Calculated properties

## MoWVSe6 (Cm, monoclinic)
rev-vdW-DF2 results
mean density of states in a window of roughly ±0.4 eV centred on E_F: 0.383 states/eV per atom
electron spin polarization in an energy window around E_F: -7.48 %
maximum atom-resolved spin moment: 0.424 Bohr magnetons
formation energy referenced to the Cm phases of Mo2VSe6 and W2VSe6: -1.697 meV/atom

## CaCuAs(10-10) surface (P-62m, hexagonal), 11.7 Å thick film
DFT (PBEsol) results
surface energy per unit area: 1.04 J m-2

## MgHg2S3 (Imm2), (010) surface, 18.4 Å film
HSE06 hybrid DFT results
calculated electronic band gap: 1.82 eV

## LaFeAl2O6 (R3, rhombohedral), neutral Vac_Al (site 2 of 2), 40-atom host supercell
PBEsol+DMFT results
remark: not the ground state
largest local d moment surviving at long times in the paramagnet: 4.694 Bohr magnetons
largest instantaneous d-shell magnetic moment: 4.721 Bohr magnetons